Simulation summary

MgHg3SeTe3 in R3m, S substituting for Te (next to 1 Hg and 3 Mg), 1 in 12 / r2SCAN meta-GGA / substitution energy -0.7 eV
SnPtO4 in #65, (100) facet, 16.3 Å thick film / DFT (PBEsol) / work function 7.0 eV
MnS2 in #186, two-dimensional structure, thickness of 4 layers / DFT-LDA / magnetic moment 0.9 μB per atom
Ta4W4Mo3 in #12, (100) facet, 14.3 Å thick film / DFT-LDA / work function 3.6 eV
In3Ga2As2Sb3 in #5, Ge substituting for As (next to 4 In), 1 of 6 replaced / HSE06 hybrid DFT / calculated gap between filled and empty levels 0.000 eV
HfSn3S2Se6 in #10, Cl substituting for S, 1 of 4 replaced / rVV10 / calculated gap between filled and empty levels 0.000 eV
Ni3C in P6322, (11-20) surface, 11.3 Å film / DFT (PBEsol) / density of states within about 0.2 eV of the Fermi level 0.710 states/eV per atom
SrMg2Zn2 in I4/mmm, neutral N interstitial, 25-atom cell, from the pure elements / SevenNet-0 (machine-learned potential) / formation energy -0.9 eV
Ba2Au4AlGe3 in #115, neutral Ge-on-Au antisite defect (site 3 of 3), 30 atoms/cell / DFT (PBEsol) / density of states within about 0.4 eV of the Fermi level 0.422 states/eV per atom
Hg3Zn3SeTe5 in #6, Au substituting for Hg (site 3 of 3), 1 of 6 replaced / r2SCAN meta-GGA / substitution energy 0.7 eV
wolframite-type MgWO4, Cu substituting for Mg, Cu doping level: 12.5% / DFT (PBEsol) / net spin moment of the cell 1 μB / largest spin moment on one atom 0.619 μB
ordered W0.75Mo0.25C in #44, (100) facet, 4.3 Å thick film / r²SCAN+SOC (remark: doubtful: it includes the strain energy of another functional's geometry) / surface energy 3.9 J/m²
PdF4 in #109, Ag substituting for Pd, 1 of 8 replaced / r2SCAN meta-GGA / substitution energy 2.4 eV
PdSeI2 in #2 / DFT (PBEsol) (remark: doubtful: the gap is so narrow that the bands may be crossed or inverted) / calculated band gap 0.1 eV
Li2IrCl6 in R-3 / HSE06 hybrid DFT (remark: doubtful) / calculated band gap 0.9 eV
Gd2S3-type Y2O3, (001) facet, 6.4 Å thick film / HSE06 hybrid DFT / surface energy 1.4 J/m²; vs experimental value: Y2O3 (cubic, Ia-3): mean surface energy = 1.66 J/m² (surface enthalpy)